Simulation summary

Compound, Case, Functional, Remark, Result
Si(111) covered with hydrogen except at the reacting site, "band of the rock of PH2 bonded to Si (one mode per cell) at the reacting site after the step PH3(g) → PH2* + H* (at two neighbouring top atoms (bare Si and bare Si)), 1.2 nm² surface cell", PBEsol, the product may have lower forms, harmonic vibrational wavenumber ν̃ 657 cm-1
low quartz (SiO2), "tin–oxygen complex (Sn(Si)–O(i)), charge +2, C1 symmetry, local vibrational mode: the only one, mainly a stretch of O-O", PBEsol at r2SCAN's lattice, "its lab check passed, but had no case like this", ω_harm 1402 cm-1